compound	symmetry	method	remark	alloy formation enthalpy from the R3m parent compounds Pb$_{2}$HfTiO$_{6}$ and Mg$_{2}$HfTiO$_{6}$ [meV/atom]
HfMgO$_{6}$PbTi	R3m	MACE-MPA-0 (machine-learned potential)	doubtful: the cell and its end members may not have kept one structure	-6.059